Task: estimate the PBEsol result for interfacial Ni in the Cu(111)/Si$_3$N$_4$(0001) coincidence interface (beta polymorph of Si$_3$N$_4$) (area per solute 0.50 nm², supercell with 9:1 surface cells, rotation angle 0°, in-plane strains in Si$_3$N$_4$ of -0.3% and -0.3%) (remark: the same calculation in r2SCAN missed its lab check; an idealized interface, with no sites tried inside the Si3N4; the conductor would break within itself first; the fracture surfaces are metastable; includes a transfer of charge that parted faces wouldn't have).
Answer: Rice-Wang change in work of separation per solute atom, solute on the Si$_3$N$_4$ fracture surface (negative if embrittling) 0.87 eV

Q: What does r2SCAN on r2SCAN+rVV10 geometries give for a surface O atom (bonded to Zn and Ga, and to Si of the adsorbate; 0.5 Å below the adsorbate-free surface's top heavy atom) beside intact adsorbed SiH(NMe2)3 on clean a-InGaZnO$_4$ slab (adsorbate coverage of 0.86 per nm²) (remark: one small patch, and a learned potential made the glass; at best metastable, as a reacted form is lower; a bond of the surface opens)?
A: The initial-state Bader charge of O (no core hole) is -1.48 e and the q$_{Bader}$(O) with the core hole (hole charge included) is -0.90 e.

Q: What does HISS give for an O vacancy with 2 added H atoms near the amorphous Al$_2$O$_3$/bixbyite In$_2$O$_3$(001) interface (0.0 Å past interface 1 into the bixbyite In$_2$O$_3$) (remark: one site in one model; one charge is only metastable; the same calculation in HSE06 missed its lab check)?
A: The ε(+2/0) − E$_{VBM}$ of bixbyite In$_2$O$_3$ is 3.65 eV.

Q: What does ωB97M-V//r2SCAN+rVV10 give for the reaction benzaldehyde → benzaldehyde* (bound by its C and its O) on a-HfO$_2$ (6.7 OH/nm²) (in-plane cell area 1.19 nm²) (remark: r2SCAN+rVV10 missed its lab check on barriers; one patch of a glass that a learned potential made)?
A: The surface reaction barrier starting from the adsorbed state is 0.66 eV and the E$_{TS}$ relative to the separated reactants is -0.82 eV.

Q: What does r2SCAN give for tungsten interstitial in amorphous Ni$_{60}$Nb$_{40}$ (seeded in the largest open-volume sites and relaxed, site-averaged) (remark: this method missed its lab check; a learned potential made the glass; other atoms move most in some hops; single hops understate the barrier to diffusion)?
A: The min E$_m$ (single hop) is 1.69 eV.

Q: What does transition-state theory on r2SCAN-D4//PBE0-D3(BJ) give for the gas-phase reaction Zn(NHtBu)2 → Zn(NH2)(NHtBu) + Me2C=CH2 (remark: not checked against measurements)?
A: The log10 of the high-pressure-limit rate constant in s⁻¹ at 200 °C is -14.9, the log10 of the high-pressure-limit rate constant in s⁻¹ at 300 °C is -9.9 and the log10 of the high-pressure-limit rate constant in s⁻¹ at 400 °C is -6.4.

Q: What does r2SCAN+rVV10 give for one Ag atom on free-standing pristine graphene, at 6% biaxial tension (remark: not checked against measurements)?
A: The barrier to cross the sheet from its landing position is 8.26 eV.

Q: What does HSE06-D3(BJ)//r2SCAN+rVV10 give for the etch step (*Si)Si(OH)3 + OH(g) → *Si• + Si(OH)4(g) (OH• breaking the last Si-Si back bond; once the site has reacted with 2 H2O) on Si(111) covered by 1 ML H (one per top Si atom) (1.15 nm² slab cell) (remark: not checked against measurements)?
A: The ΔE$_{rxn}$ (separated reactants → separated products) is -3.36 eV.

Q: What does rev-vdW-DF2 give for the reaction CH$_2$CHCHCH$_2$* + O* → CH$_2$CHCCH$_2$* + OH* on the Ir(111) surface (remark: this method missed its lab check; a lower path, on which other bonds change too, may exist)?
A: The activation energy relative to the separately adsorbed reactants is 1.58 eV.

Q: What does B3LYP-D4/C-PCM with no outer waters give for [VO(O$_2$)$_2$(OH)]2- (solvent: water) (roughly pentagonal pyramidal, singlet, ligand bound by 4 O; ligand, in any protonation state: peroxide)?
A: The distance from the vanadium center to the ligand's closest coordinating oxygen is 1.884 Å, the longest bond length from V to the ligand's O is 1.897 Å, the d(V–O$_{oxo}$) is 1.613 Å and the bond distance between vanadium and the hydroxyl oxygen is 1.944 Å.

Q: What does PBEsol give for tetragonal P42/nmc ZrO$_2$ (ε$_{xx}$ = ε$_{yy}$ = 0% referred to the polar phase's (101) plane, this phase's own lowest-energy orientation) (remark: not checked against measurements)?
A: The average high-frequency dielectric constant ε$_∞$ is 5.58.

Q: What does ωB97M-V//PBE0-D3(BJ) give for the gas-phase reaction Ge(iPr)4 → Ge(iPr)3 + iPr?
A: The BDE_298 is 299.5 kJ/mol, the G(products) − G(reactants) at 298 K and 1 bar is 232 kJ/mol, the G(products) − G(reactants) at 500 K and 1 bar is 186 kJ/mol and the G(products) − G(reactants) at 700 K and 1 bar is 141 kJ/mol.